ordered InGa₀.₅Al₀.₅O₃ [P-6m2], (0001) biaxial strain, ε = +1% / GGA-PBE / volume: 11.7 Å3/atom
CdCuO₆Sn₂ [R3] / GGA-PBEsol / calculated density: 6.995 g/cm³ / nearest-neighbor distance averaged over all atoms: 2.074 Å / lattice parameter a: 5.410 Å / lattice parameter c: 14.31 Å / ⟨dNN⟩ (Cu site, 6-fold coordination): 2.131 Å
HNaO₇P₂Zn [P-1], +1.5% strain applied along the [100] axis / GGA-PBE / theoretical band gap Eg: 4.46 eV
B₂Mn₂TiV [Fmm2], +4.5% shear, axes [010] and [100] / r²SCAN / DOS near EF (about ±0.2 eV): 0.624 states/eV per atom / spin polarization near the Fermi level: 0.59 % / max. atomic spin moment ms: 1.919 μB
ordered Sn₀.₅Ge₀.₂₅Si₀.₂₅ [Pmm2], -2.25% strain applied along the [100] axis / revTPSS / volume: 27.1 Å3/atom
AlB₂Mn₂ MAB phase, +0.5% strain applied along the [100] axis / GGA-PBE / maximum distance from Al to its first-shell neighbors: 2.277 Å / strain averaged over the two transverse directions: -0.149 %
CoFe₆Mo [P-6m2] / MACE-MPA-0 (machine-learned potential) / lowest optical-branch frequency at the BZ center (negative for an imaginary mode): 57.55 1/cm
ordered IrGe₀.₂₅Si₀.₇₅ [R3] / DFT-LDA / theoretical band gap Eg: 0.00 eV